Crystal, Symmetry, Case, Theory, Remark, Formation energy [eV atom⁻¹]
CoI2, "P-3m1, trigonal", "atomically thin sheet, 1 ML", MACE-MPA-0 (machine-learned potential), doubtful: it includes the strain energy of another functional's geometry, -0.2
NbW2, "P-3m1, trigonal", -, rVV10, doubtful: it includes the strain energy of another functional's geometry, 0.0
ZrTaWMoAl12, Pmm2, -, PBEsol, -, -0.3
zinc-blende Sn0.5Ge0.5, -, -, PBE, -, 0.0